Simulation summary

We ran hybrid DFT (HSE06) on the (Sn_{Hf} + Nb_{Hf}) complex in monoclinic hafnium(IV) oxide (charge 0, spin 1/2, about C1 symmetry, nucleus: Nb with 7 O at 1.98 to 2.27 Å, part of the defect and with the most spin) (remark: transition-metal guests' couplings missed their lab check; much of the isotropic part may be the PAW potential's error; the PAW potential put a test molecule's isotropic part far off; the orbital term is left out, and may be large) and found that its isotropic ⁹³Nb hyperfine coupling a is -247 MHz.
We ran r²SCAN on HSE06 geometries on the (Va_{O} + Nb_{Zr}) complex in monoclinic zirconium(IV) oxide (P2₁/c) (charge -2, spin 1/2, on the O site with 4 Zr at a mean 2.21 Å, about C1 symmetry, nucleus: Nb with 6 O at 2.07 to 2.36 Å, part of the defect and with the most spin) (remark: transition-metal guests' couplings missed their lab check; much of the isotropic part may be the PAW potential's error; the PAW potential put a test molecule's isotropic part far off; the orbital term is left out, and may be large; in a test radical the isotropic part was over 25% off the all-electron value) and found that its isotropic ⁹³Nb hyperfine coupling a is -168 MHz.